HfTaNi6 in #187, neutral Ni vacancy defect (VNi) (site 1 of 2), vs. pure elements, 24 atoms/cell by MACE-MPA-0 (machine-learned potential) → formation energy E_f 1.7 eV
BaYCu2Ge2 in P-3m1, neutral Cu-on-Ge antisite, 24-atom cell, from the pure elements by mBEEF (remark: doubtful: it includes the strain energy of another functional's geometry) → formation energy E_f 1.3 eV
Cd2Sn3ZnO6 in #8, neutral O vacancy defect (VO) (next to 1 Cd, 2 Sn and 1 Zn), vs. pure elements, 24 atoms/cell by DFT (LDA) (remark: doubtful: it includes the strain energy of another functional's geometry) → formation energy E_f 3.5 eV
MgCd2HgS4 in #6, neutral Hg vacancy defect (VHg), vs. pure elements, 32 atoms/cell by SOGGA (remark: doubtful: it includes the strain energy of another functional's geometry) → formation energy E_f 3.4 eV
LaAlGe in #187, neutral interstitial C (C_i), vs. pure elements, 24 atoms/cell by DFT-PBEsol → formation energy E_f 1.4 eV
Pd8InAl2 in #2, neutral Pd vacancy defect (VPd) (next to 3 Al, 1 In and 9 Pd), vs. pure elements, 33 atoms/cell by DFT-HSE06 (remark: doubtful: it includes the strain energy of another functional's geometry) → formation energy E_f 1.6 eV
AcCuTeO6 in #149, neutral native Ac interstitial (Ac_i), vs. pure elements, 27 atoms/cell by r2SCAN+D3(BJ)-ATM → formation energy E_f -4.9 eV
Al4HfZr2C6 in #166, neutral native Zr interstitial (Zr_i), vs. pure elements, 52 atoms/cell by r2SCAN+SOC (remark: doubtful: it includes the strain energy of another functional's geometry) → formation energy E_f 1.5 eV
Mg7Ga4 in #187, neutral Ga vacancy defect (VGa) (10-fold site), 33-atom supercell, Mg-rich conditions by PET-OMat-S (machine-learned potential) → formation energy E_f 0.4 eV
CaMn2NAs in #63, neutral native Ca interstitial (Ca_i), vs. pure elements, 30 atoms/cell by DFT-PBEsol → formation energy E_f 5.0 eV
TiRh2Sn in #139, neutral Rh vacancy defect (VRh), vs. pure elements, 32 atoms/cell by DFT-HSE06 (remark: doubtful: it includes the strain energy of another functional's geometry) → formation energy E_f 2.3 eV
AuBiO2 in #12, neutral Bi vacancy defect (VBi), vs. pure elements, 32 atoms/cell by DFT-r2SCAN → formation energy E_f 4.4 eV
RuNiAl12 in #38, neutral native Ru interstitial (Ru_i), vs. pure elements, 28 atoms/cell by LAK (remark: doubtful: it includes the strain energy of another functional's geometry) → formation energy E_f -0.4 eV
CsLiCu2Br4 in #23, neutral Cu vacancy defect (VCu), vs. pure elements, 32 atoms/cell by DFT-r2SCAN → formation energy E_f 0.1 eV
HfZr2N in #36, neutral N vacancy defect (VN), vs. pure elements, 32 atoms/cell by r2SCAN+D3(BJ) (remark: doubtful: it includes the strain energy of another functional's geometry) → formation energy E_f 4.3 eV
Sc4Rh2PtGa in #166, neutral Ga vacancy defect (VGa), vs. pure elements, 32 atoms/cell by r2SCAN+SOC → formation energy E_f 1.3 eV
Mg3Y3CuZnGa in #143, neutral Ga antisite on the Y site (GaY), vs. pure elements, 27 atoms/cell by DFT-HSE06 (remark: doubtful: it includes the strain energy of another functional's geometry) → formation energy E_f 1.6 eV
Y5TeSe5 in P-1, neutral Kr interstitial, 33-atom cell, from the pure elements by DFT-HSE06 (remark: doubtful: it includes the strain energy of another functional's geometry) → formation energy E_f 2.4 eV
Bi3Se3O in P63/m, neutral Se vacancy, 28-atom cell, from the pure elements by PET-OMAD-S (machine-learned potential) → formation energy E_f 1.3 eV
LaOH in #216, neutral O vacancy defect (VO), vs. pure elements, 24 atoms/cell by r2SCAN+rVV10 → formation energy E_f 6.8 eV
YbHg in Pm-3m, neutral Hg interstitial, 32-atom cell, Yb-rich by DFT-r2SCAN (remark: doubtful) → formation energy E_f 3.4 eV
BaRuIrGe2 in #119, neutral Ru vacancy defect (VRu), vs. pure elements, 25 atoms/cell by DFT-r2SCAN → formation energy E_f 0.9 eV
MgHfPd2 in P63/mmc, neutral Hf-on-Mg antisite, 32-atom cell, from the pure elements by OFR2 (remark: doubtful: it includes the strain energy of another functional's geometry) → formation energy E_f 0.2 eV
Ti2RhPtCu2Al2 in #115, neutral Rh antisite on the Al site (RhAl), vs. pure elements, 32 atoms/cell by r2SCAN+SOC (remark: doubtful: it includes the strain energy of another functional's geometry) → formation energy E_f 1.4 eV